Calculated properties

Calculations on an O atom (bonded to 2 Ga and 1 Zn; 3.53 Å from the defect) at interstitial H (charge +1; as a hydroxyl; nearest metals Ga at 2.4 Å, Zn at 2.6 Å, Ga at 3.2 Å, Zn at 3.4 Å and Zn at 3.6 Å) in amorphous Ga-Zn oxide (Ga:Zn = 1:1) with r²SCAN (remark: such values missed their lab check; a learned potential made the glass; includes a lasting rearrangement of the glass) yield a ¹⁷O quadrupolar coupling constant C_Q of 4.20 MHz and an asymmetry parameter of the nuclear quadrupole interaction of 0.82. With LAK on r2SCAN geometries, we obtain for an O atom (bonded to 2 Ga and 1 Zn; 2.88 Å from the defect) at interstitial H (charge -1; as a hydroxyl; nearest metals Ga at 2.5 Å, Ga at 2.7 Å, Ga at 3.1 Å, Ga at 3.3 Å and Ga at 3.3 Å) in amorphous gallium zinc oxide with an atomic Ga:Zn ratio of 2:1 (remark: such values missed their lab check; a learned potential made the glass; metals trap two of the electrons; includes a lasting rearrangement of the glass) a ¹⁷O quadrupolar coupling constant C_Q of 4.47 MHz. Calculations on an O atom (bonded to 2 In and 1 Ga at 1.83 to 2.33 Å) in amorphous 2:3:1 indium-gallium-zinc oxide (defect-free, melt-quenched sample 4) with HSE06 on r2SCAN geometries (remark: such values missed their lab check; a learned potential made the glass) yield a ¹⁷O quadrupolar coupling constant C_Q of 4.67 MHz. With r²SCAN, we obtain for an O atom (bonded to 4 In; 3.89 Å from the defect) at an O vacancy holding one H (charge +1; as H on metal; the missing O was bonded to 4 In; nearest metals In at 1.9 Å, In at 2.2 Å, In at 2.2 Å, In at 2.7 Å and In at 3.4 Å) in amorphous In2O3 (remark: such values missed their lab check; a learned potential made the glass) a ¹⁷O quadrupolar coupling constant C_Q of -2.64 MHz and an asymmetry parameter of the nuclear quadrupole interaction of 0.47. Calculations on an O atom (bonded to 3 In; 2.66 Å from the defect) at an O vacancy (charge +2; the missing O was bonded to 4 In and 1 Zn; nearest metals Zn at 2.3 Å, In at 2.4 Å, In at 2.4 Å, In at 2.5 Å and In at 2.8 Å) in amorphous indium zinc oxide with an atomic In:Zn ratio of 2:1 with r²SCAN (remark: such values missed their lab check; a learned potential made the glass; includes a lasting rearrangement of the glass) yield a ¹⁷O quadrupolar coupling constant C_Q of 6.00 MHz and an asymmetry parameter of the nuclear quadrupole interaction of 0.10. With r²SCAN, we obtain for an O atom (bonded to 3 In and 1 Ga; 2.76 Å from the defect) at an O vacancy (charge +2; the missing O was bonded to 2 In and 1 Ga; nearest metals In at 2.0 Å, In at 2.3 Å, Ga at 2.5 Å, In at 3.1 Å and In at 3.4 Å) in amorphous 2:1:1 indium-gallium-zinc oxide (remark: such values missed their lab check; a learned potential made the glass; includes a lasting rearrangement of the glass) a ¹⁷O quadrupolar coupling constant C_Q of -2.61 MHz and an asymmetry parameter of the nuclear quadrupole interaction of 0.62. Calculations on an O atom (bonded to 1 Ga and 3 Zn at 1.84 to 2.15 Å) in amorphous gallium zinc oxide with an atomic Ga:Zn ratio of 1:5 (defect-free, melt-quenched sample 4) with HSE06 on r2SCAN geometries (remark: such values missed their lab check; a learned potential made the glass) yield a ¹⁷O quadrupolar coupling constant C_Q of -2.83 MHz. Calculations on an O atom (bonded to 4 Zn at 1.95 to 2.30 Å) in amorphous indium zinc oxide with an atomic In:Zn ratio of 1:3 (defect-free, melt-quenched sample 6) with HSE06 on r2SCAN geometries (remark: such values missed their lab check; a learned potential made the glass) yield a ¹⁷O quadrupolar coupling constant C_Q of 2.15 MHz. With r²SCAN, we obtain for an O atom (bonded to 1 In, 1 Ga and 1 Zn; 2.99 Å from the defect) at interstitial H (charge +1; as a hydroxyl; nearest metals Zn at 2.5 Å, Zn at 2.5 Å, Ga at 2.5 Å, In at 2.7 Å and In at 3.2 Å) in amorphous In-Ga-Zn oxide (In:Ga:Zn = 2:1:2) (remark: such values missed their lab check; a learned potential made the glass) a ¹⁷O quadrupolar coupling constant C_Q of 4.03 MHz and an asymmetry parameter of the nuclear quadrupole interaction of 0.75. Calculations on an O atom (neighbours Ga at 1.82 Å (which has 4 O), Ga at 1.86 Å (4 O), Ga at 2.13 Å (5 O); 3.87 Å from the defect) at an O vacancy holding one H (charge -1; as H on metal; the missing O was bonded to 3 Ga; nearest metals Ga at 1.7 Å, Ga at 1.9 Å, Ga at 2.1 Å, Ga at 3.1 Å and Ga at 3.3 Å) in amorphous Ga₂O₃ (a-Ga₂O₃) with r²SCAN (remark: such values missed their lab check; a learned potential made the glass; metals trap two of the electrons; includes a lasting rearrangement of the glass) yield a ¹⁷O quadrupolar coupling constant C_Q of 4.14 MHz and an asymmetry parameter of the nuclear quadrupole interaction of 0.79. With LAK on r2SCAN geometries, we obtain for an O atom (bonded to 3 In and 1 Ga; 2.94 Å from the defect) at an O vacancy (charge +2; the missing O was bonded to 3 In and 1 Ga; nearest metals In at 2.1 Å, Ga at 2.4 Å, In at 2.5 Å, In at 2.7 Å and Ga at 3.3 Å) in amorphous In-Ga oxide (In:Ga = 3:1) (remark: such values missed their lab check; a learned potential made the glass) a ¹⁷O quadrupolar coupling constant C_Q of 1.81 MHz. Calculations on an O atom (bonded to 4 In at 2.15 to 2.34 Å) in amorphous indium gallium oxide with an atomic In:Ga ratio of 2:1 (defect-free, melt-quenched sample 7) with HSE06 on r2SCAN geometries (remark: such values missed their lab check; a learned potential made the glass) yield a ¹⁷O quadrupolar coupling constant C_Q of 1.70 MHz. With HSE06 on r2SCAN geometries, we obtain for an O atom (bonded to 1 In, 1 Ga and 1 Zn at 1.84 to 2.20 Å) in amorphous 1:1:4 indium-gallium-zinc oxide (defect-free, melt-quenched sample 6) (remark: such values missed their lab check; a learned potential made the glass) a ¹⁷O quadrupolar coupling constant C_Q of 3.98 MHz. Calculations on an O atom (bonded to 3 In; 2.80 Å from the defect) at interstitial H (charge -1; as H on metal; nearest metals Zn at 1.8 Å, In at 2.0 Å, In at 3.3 Å, In at 3.3 Å and In at 3.4 Å) in amorphous In-Zn oxide (In:Zn = 5:1) with HSE06 on r2SCAN geometries (remark: such values missed their lab check; a learned potential made the glass; usually not the lowest form at this charge; the sign means little, as η is near 1) yield a ¹⁷O quadrupolar coupling constant C_Q of 4.69 MHz. Calculations on an O atom (bonded to 3 Ga; to 2 Ga without the defect; 3.46 Å from the defect) at an O vacancy holding two H (charge 0; as two H on metals; the missing O was bonded to 3 Ga; nearest metals Ga at 1.9 Å, Ga at 2.1 Å, Ga at 2.6 Å, Ga at 3.0 Å and Ga at 3.4 Å) in amorphous gallium zinc oxide with an atomic Ga:Zn ratio of 5:1 with r²SCAN (remark: such values missed their lab check; a learned potential made the glass) yield a ¹⁷O quadrupolar coupling constant C_Q of 5.13 MHz and an asymmetry parameter of the nuclear quadrupole interaction of 0.62. With LAK on r2SCAN geometries, we obtain for an O atom (bonded to 1 In and 2 Ga; 2.63 Å from the defect) at interstitial H (charge -1; as a hydroxyl; nearest metals Ga at 2.6 Å, Ga at 2.6 Å, In at 2.6 Å, Ga at 2.6 Å and In at 2.7 Å) in amorphous 3:2:1 indium-gallium-zinc oxide (remark: such values missed their lab check; a learned potential made the glass; it may ionize in a larger cell; metals trap two of the electrons, and in HSE06 such forms are almost never as stable as charge +1) a ¹⁷O quadrupolar coupling constant C_Q of 5.07 MHz. With LAK on r2SCAN geometries, we obtain for an O atom (bonded to 4 Zn; 3.47 Å from the defect) at interstitial H (charge -1; as H on metal; nearest metals Zn at 1.6 Å, Zn at 1.7 Å, Zn at 2.9 Å, Zn at 3.2 Å and Zn at 3.2 Å) in amorphous indium zinc oxide with an atomic In:Zn ratio of 1:5 (remark: such values missed their lab check; a learned potential made the glass; usually not the lowest form at this charge; includes a lasting rearrangement of the glass) a ¹⁷O quadrupolar coupling constant C_Q of -1.45 MHz. With r²SCAN, we obtain for an O atom (bonded to 2 Ga and 1 Zn; 2.98 Å from the defect) at interstitial H (charge -1; as H on metal; nearest metals Zn at 1.8 Å, In at 2.0 Å, Zn at 2.6 Å, Ga at 2.8 Å and Ga at 2.9 Å) in amorphous 1:3:2 indium-gallium-zinc oxide (remark: such values missed their lab check; a learned potential made the glass; usually not the lowest form at this charge) a ¹⁷O quadrupolar coupling constant C_Q of 5.50 MHz and an asymmetry parameter of the nuclear quadrupole interaction of 0.34. Calculations on an O atom (bonded to 3 In at 2.04 to 2.07 Å) in amorphous In-Ga oxide (In:Ga = 1:1) (defect-free, quenched sample 5) with HSE06 on r2SCAN geometries (remark: such values missed their lab check; a learned potential made the glass) yield a ¹⁷O quadrupolar coupling constant C_Q of 4.77 MHz. With HSE06 on r2SCAN geometries, we obtain for an O atom (bonded to 1 Ga and 3 Zn; 2.39 Å from the defect) at an O vacancy holding one H (charge -1; as H on metal; the missing O was bonded to 1 In, 1 Ga and 2 Zn; nearest metals Zn at 1.6 Å, Zn at 1.8 Å, Ga at 2.2 Å, In at 2.3 Å and Zn at 2.6 Å) in amorphous 1:3:6 indium-gallium-zinc oxide (remark: such values missed their lab check; a learned potential made the glass; it may ionize in a larger cell; metals trap two of the electrons, and in HSE06 such forms are almost never as stable as charge +1) a ¹⁷O quadrupolar coupling constant C_Q of 1.50 MHz. With HSE06 on r2SCAN geometries, we obtain for an O atom (bonded to 2 Ga and 1 Zn; to 1 In, 2 Ga and 1 Zn without the defect; 2.62 Å from the defect) at interstitial H (charge -1; as a hydroxyl; nearest metals Ga at 2.5 Å, Zn at 2.7 Å, In at 2.7 Å, Ga at 3.0 Å and In at 3.0 Å) in amorphous 1:4:1 indium-gallium-zinc oxide (remark: such values missed their lab check; a learned potential made the glass; it may ionize in a larger cell; metals trap two of the electrons, and in HSE06 such forms are almost never as stable as charge +1; includes a lasting rearrangement of the glass) a ¹⁷O quadrupolar coupling constant C_Q of 5.83 MHz. With r²SCAN, we obtain for an O atom (bonded to 4 In; 3.13 Å from the defect) at an O vacancy (charge 0; the missing O was bonded to 2 In and 1 Ga; nearest metals In at 1.4 Å, Ga at 1.8 Å, In at 2.9 Å, In at 3.3 Å and Zn at 3.5 Å) in amorphous 3:1:1 indium-gallium-zinc oxide (remark: such values missed their lab check; a learned potential made the glass; includes a lasting rearrangement of the glass) a ¹⁷O quadrupolar coupling constant C_Q of 2.39 MHz and an asymmetry parameter of the nuclear quadrupole interaction of 0.51. Calculations on an O atom (bonded to 2 In and 2 Zn; 3.19 Å from the defect) at interstitial H (charge -1; as a hydroxyl; nearest metals Zn at 2.5 Å, In at 2.8 Å, Zn at 2.9 Å, Zn at 3.1 Å and In at 3.1 Å) in amorphous indium zinc oxide with an atomic In:Zn ratio of 1:2 with HSE06 on r2SCAN geometries (remark: such values missed their lab check; a learned potential made the glass; it may ionize in a larger cell; metals trap two of the electrons, and in HSE06 such forms are almost never as stable as charge +1) yield a ¹⁷O quadrupolar coupling constant C_Q of 2.25 MHz. With r²SCAN, we obtain for an O atom (bonded to 1 In and 2 Zn at 1.89 to 2.11 Å) in amorphous In-Zn oxide (In:Zn = 1:1) (defect-free, quenched sample 7) (remark: such values missed their lab check; a learned potential made the glass) a ¹⁷O quadrupolar coupling constant C_Q of -4.43 MHz and an asymmetry parameter of the nuclear quadrupole interaction of 0.52.